Crystal, Case, Theory, Remark, Result
one Ne atom on free-standing monolayer 1H-WS2 with a vacancy of one W and three of its S neighbours (cut from the upper face), in its physisorption well on the way out below, r²SCAN+rVV10, "the defect has reconstructed, with an atom moved to another site", calculated Γ-point band gap (77-atom sheet supercell) 1.00 eV
"one H2S molecule on free-standing monolayer h-BN with a ten-atom, two-ring pore whose 8 edge atoms are each terminated by one H", "the relaxed defect's two sides differ, and one is called the upper, at the transition state for passing through", HSE06-D3(BJ) on r²SCAN+rVV10 geometries, -, calculated Γ-point band gap (94-atom sheet supercell) 5.47 eV
one S atom on free-standing pristine monolayer 1H-MoS2, where it lands, HSE06-D3(BJ) on r²SCAN+rVV10 geometries, -, calculated Γ-point band gap (81-atom sheet supercell) 2.12 eV